PBEsol gives a lone cobalt adatom on a pseudomorphic Cu monolayer film on Pt(111) (remark: not checked against measurements; it's partly embedded in the top layer; the added element's arrangement is assumed) a minimum activation energy for surface diffusion by hopping of 0.230 eV.

PBEsol predicts that an isolated W adatom on Ta(110) whose top layer contains Mn at a fraction of 1/4 (remark: not checked against measurements; a lower site may have been missed; the clean slab's structure differs between functionals; the added element's arrangement is assumed) has a minimum activation energy for surface diffusion by hopping of 2.065 eV and an E_exch, barrier for swapping with a top-layer atom of 0.343 eV.

r²SCAN+rVV10 predicts that a lead adatom on silver (111) (remark: this method missed its lab check on barriers) has a minimum activation energy for surface diffusion by hopping of 0.050 eV.

rev-vdW-DF2 gives Ni/β-Si3N4(0001) (single adatom, clean surface) (remark: the same calculation in r2SCAN+rVV10 missed its lab check on barriers; functionals disagree on its spin; the surface is metastable, as it has a lower form) a minimum activation energy for surface diffusion by hopping of 1.551 eV.

r²SCAN+rVV10 gives a rhenium adatom on copper (111) (remark: this method missed its lab check on barriers) a minimum activation energy for surface diffusion by hopping of 0.022 eV.

PBEsol gives a single Co adatom on Ru(0001) with a quarter monolayer of O (remark: not checked against measurements; functionals disagree on its spin; the added element's arrangement is assumed) a minimum activation energy for surface diffusion by hopping of 0.389 eV.

RPBE predicts that Al adatom (single) on Al(111), top layer Al_3Cr in composition (remark: not checked against measurements; the added element's arrangement is assumed) has a minimum activation energy for surface diffusion by hopping of 0.133 eV and an E_exch, barrier for swapping with a top-layer atom of 0.352 eV.

HSE06//r²SCAN+rVV10 predicts that one Sn atom adsorbed on Si(111) with each topmost Si atom capped by a single F (remark: the same calculation in r2SCAN+rVV10 missed its lab check on barriers; the adatom is metastable, as it's lower once it enters or rearranges the surface; it may sink or react before it hops; an idealized termination) has a minimum activation energy for surface diffusion by hopping of 0.219 eV.